First-principles data

HfCl4 adsorbed on a full inhibitor layer of octylphosphonic acid (bound by OctPO3H2 → PC8H18O3* + ½ H2; 5.4 per nm²), less one molecule per cell, on bare Cu(111) (1.48 nm² cell) was studied in r²SCAN+rVV10 (remark: not checked against measurements; the reference layer relaxed to a lower form), where its molecular adsorption energy (negative if bound) equals -0.35 eV. H2 adsorbed on amorphous HfO2 surface with 6.7 OH groups per nm² following the reaction WCl5 → WCl4* + Cl* (simulation cell cross-section 1.19 nm²) was studied in rev-vdW-DF2//r²SCAN+rVV10 (remark: not checked against measurements; one patch of a glass that a learned potential made), where its molecular adsorption energy (negative if bound) equals -0.03 eV. Dicobalt hexacarbonyl tert-butylacetylene adsorbed on a full inhibitor layer of aniline (bound by aniline → C6H6N* + ½ H2; 1.9 per nm²), less one molecule per cell, on bare Ru(0001) (1.57 nm² cell) was studied in rev-vdW-DF2//r²SCAN+rVV10 (remark: not checked against measurements), where its molecular adsorption energy (negative if bound) equals -6.54 eV. Mo(CO)6 adsorbed on a full inhibitor layer of pyrrole (bound by pyrrole → C4H4N* + ½ H2; 3.9 per nm²), less one molecule per cell, on bare TiN(100) (1.78 nm² cell) was studied in rev-vdW-DF2//r²SCAN+rVV10 (remark: not checked against measurements; the inhibitors move aside, over an unknown barrier), where its molecular adsorption energy (negative if bound) equals -0.88 eV. Within optB88-vdW//r²SCAN+rVV10, MoO2Cl2 adsorbed on a full inhibitor layer of aniline (bound by aniline → C6H6N* + ½ H2; 2.7 per nm²), less one molecule per cell, on clean tungsten (110) surface (simulation cell cross-section 1.48 nm²) (remark: not checked against measurements) is found to have a molecular adsorption energy (negative if bound) of -5.20 eV. Bis(N,N'-diisopropylacetamidinato)cobalt adsorbed on a full inhibitor layer of (dimethylamino)trimethylsilane (bound by SiMe3(NMe2) + H* → SiC3H9* + C2H7N; 0.7 per nm²) on methylated amorphous SiO2 (a model of SiOCH), with 2.8 Si-CH3 and 1.4 OH per nm² (1.45 nm² cell) was studied in optB88-vdW//r²SCAN+rVV10 (remark: not checked against measurements; one patch of a glass that a learned potential made; the slab may have a lower form), where its molecular adsorption energy (negative if bound) equals -1.22 eV. MoO2Cl2 adsorbed on a full inhibitor layer of pinacolborane (bound by HBpin + H* → BC6H12O2* + H2; 2.7 per nm²), less one molecule per cell, on amorphous Al2O3 with 7.2 OH per nm² (1.11 nm² cell) was studied in HSE06-D3(BJ)//r²SCAN+rVV10 (remark: not checked against measurements; includes a rearrangement of the surface; one patch of a glass that a learned potential made; the slab has a lower form), where its molecular adsorption energy (negative if bound) equals -1.64 eV.